First-principles data

La2AsTe [R-3m], ε_biax = -1% in the (11-20) plane | r2SCAN | V/N 31.6 Å^3/atom
TiSi [Cmcm] | CHGNet 0.3.0 (machine-learned potential) | V/N 14.7 Å^3/atom
LaBiAl2O6 [R3] | MACE-MPA-0 (machine-learned potential) | Hill-averaged shear modulus G_H 91.13 GPa | VRH-averaged elastic modulus E 228.4 GPa | elastic modulus C11 312.7 GPa | elastic modulus C12 115.0 GPa | elastic modulus C13 65.76 GPa | elastic modulus C33 280.0 GPa
Na2HgS2 [I4/mmm] | PBEsol | ε(0) 7.1
Cu4Cd2SiGeS8 [Pm] | SevenNet-l3i5 (machine-learned potential) | E_form -0.47 eV/atom
La3AlO [Pm-3m] | optB88-vdW (remark: without LO-TO splitting) | highest Γ-point phonon frequency 357 cm⁻¹
Sr2Sc2O5 [P4/mmm], keeping the Ba2Sc2O5 lattice | r2SCAN (remark: without LO-TO splitting) | highest Γ-point phonon frequency 692 cm⁻¹
MgSnF6 [Fm-3m] | PBEsol | E_form -2.90 eV/atom
Hf2SnS3Se3 [P3m1], +3% biaxial strain parallel to (0001), zero out-of-plane strain | HSE06+D3(BJ) | computed direct band gap 1.972 eV | energy relative to the unstrained structure 20.10 meV/atom | avg. in-plane stress (+ = tension) 4.611 GPa
L12 Fe3Ge | HSE06 (remark: without LO-TO splitting) | highest Γ-point phonon frequency 296 cm⁻¹
SnPb5C4Ge2 [P1] | PBEsol | E_form 1.07 eV/atom
Ta5Zn [P-62m] | rVV10 (remark: doubtful: it includes the strain energy of another functional's geometry) | E_form 0.26 eV/atom
Hf2MoAu [P4/mmm] | r²SCAN+SOC | V/N 18.6 Å^3/atom
BaTa2As2O11 [R-3m], ε_biax = -1.2% in the (11-20) plane | PET-MAD-S 1.6 (machine-learned potential) | V/N 15.3 Å^3/atom
MgIn2HfO6 [R3], -4.5% uniaxial strain along [11-20] | SevenNet-l3i5 (machine-learned potential) (remark: without LO-TO splitting) | highest Γ-point phonon frequency 651 cm⁻¹
CrIrAu2 [P4/mmm] | PBEsol | V/N 15.2 Å^3/atom